DFT results

[DFT-PBEsol] PtSSe, two-dimensional crystal, biaxially strained in plane by -0.8% (remark: doubtful): valence band maximum below the vacuum level = 5.63 eV
[DFT (r2SCAN)] Ga₂SSe, two-dimensional crystal: calculated band-gap energy = 2.66 eV
[DFT-PBEsol] InNaO (space group P4/mmm): density = 5.125 g/cm3, ⟨dNN⟩ = 2.271 Å, a-axis length = 3.348 Å, lattice constant c = 4.445 Å, Na-site bond length averaged over the 2 nearest neighbours = 2.368 Å
[Stillinger-Weber (force field)] CdHg₂Te₃ (space group C222): bulk elastic modulus = 42 GPa
[DFT (LDA)] MoTe₄W (space group P6̄m2): me* = 0.41 mₑ
[DFT-PBEsol] Co₂GePt₂V (space group P6̄m2) (remark: doubtful): density of states N(E) averaged over approximately EF ± 0.2 eV = 0.799 states/eV per atom, spin polarisation near the Fermi level = 3.53 %, largest single-site spin moment (m_max) = 1.232 μB
[DFT-PBEsol] AgGaSeTe (space group P3m1), -2.4% [0001] uniaxial strain, lateral dimensions fixed (remark: doubtful): strain-induced change in total energy = 4.574 meV per atom
[DFT-PBE] CsLiO (space group Cmcm): calculated minimum vertical band gap = 1.431 eV
[PET-OMAD-S (machine-learned potential)] GeHf₄Si₃ (space group Cmmm): bulk elastic modulus = 125 GPa
[WC] MnTe₂Zn (space group P4̄m2): largest single-site spin moment (m_max) = 4.387 μB
[hybrid DFT (HSE06)] CuCl (space group Fm-3m): calculated band-gap energy = 2.44 eV [experiment: CuCl (γ): band gap = 3.4 eV (direct)]
[EAM (force field)] α-Zr (space group P63/mmc), +1% uniaxial strain along [0001], other dimensions held: lowest optical phonon frequency at Γ (imaginary shown as negative) = 87.81 cm-1
[PBE+U] B₂CoMg₂O₆ (space group Pnnm): atomic volume = 9.6 Å3/atom
[hybrid DFT (HSE06)] F₃LiMn (space group R3̄c) (remark: not the ground state): largest single-site spin moment (m_max) = 4.652 μB
[PBE+D3(BJ)] HfZrSnSe6 (space group P3m1), +1% biaxial strain in the (0001) plane: strain-induced change in total energy = 1.975 meV per atom, mean in-plane stress (negative in compression) = 1.286 GPa
[DFT (r2SCAN)] niobium(IV) oxide (space group I4₁/amd), -1.5% isotropic strain within the (110) plane: calculated band-gap energy = 0.00 eV [experiment: unstrained NbO2 (I41/a): band gap = 0.88 eV]
[LDA (VWN)] CRe₃ (space group Cmcm), with the lattice vectors of Re₃B: calculated band-gap energy = 0.00 eV
[MACE-MPA-0 (machine-learned potential)] O₉Pb₃SnTi₂ (space group Cm): atomic volume = 13.6 Å3/atom
[DFT (LDA)] Mo₇W (space group P2/m): atomic volume = 15.2 Å3/atom
[DFT (LDA)] Sc3AlIn2N6 (space group P31m): hole effective mass (harmonic mean over directions) = 1.416 mₑ
[DFT-PBEsol] Sc (space group Im-3m): density of states N(E) averaged over approximately EF ± 0.2 eV = 2.478 states/eV per atom, average band velocity magnitude at EF = 2.357 10⁵ m/s
[DFT-PBEsol] CFe₄Mn₄O (space group Pmmm): atomic volume = 10.7 Å3/atom
[PET-OMat-S (machine-learned potential)] AlGd₂MnO₆ (space group R3̄): atomic volume = 11.2 Å3/atom
[DFT-PBE] Mo₃N₄W (space group P6̄m2): bulk elastic modulus = 352 GPa